## tetragonal AgK2F6 in I4/mmm, tetragonal
r2SCAN results
total magnetic moment per atom: 0.00 μB per atom

## V5SiB2 T2 phase
PBE results
total magnetic moment per atom: 0.00 μB per atom

## cubic Cr4AlLiO8 in F-43m, cubic
r²SCAN+U results
total magnetic moment per atom: 0.00 μB per atom

## RbEuO2 in R-3m
PBE results
total magnetic moment per atom: 1.50 μB per atom

## tetragonal ZnSr2O2Br2 in I4/mmm, tetragonal
HSEsol results
total magnetic moment per atom: 0.00 μB per atom

## orthorhombic AuCd2I7 in I212121, orthorhombic
PBE results
total magnetic moment per atom: 0.00 μB per atom

## cubic RhMg2H6 in Fm-3m, cubic
r2SCAN results
total magnetic moment per atom: 0.00 μB per atom

## orthorhombic Co3Y3Sb4 in Fdd2, orthorhombic
r2SCAN results
total magnetic moment per atom: 0.00 μB per atom

## monoclinic Nd(OH)3·H2O in P21/m, monoclinic
r²SCAN+rVV10 results
remark: 4f moments left out
total magnetic moment per atom: 0.00 μB per atom

## rhombohedral Zr2AsTe2 in R-3m, rhombohedral
r²SCAN+D4 results
total magnetic moment per atom: 0.00 μB per atom

## orthorhombic ScMnRbSe3 in Cmcm, orthorhombic
r²SCAN+rVV10 results
total magnetic moment per atom: 0.00 μB per atom

## Mn2O(PO4) in I41/amd
PBE results
total magnetic moment per atom: 0.00 μB per atom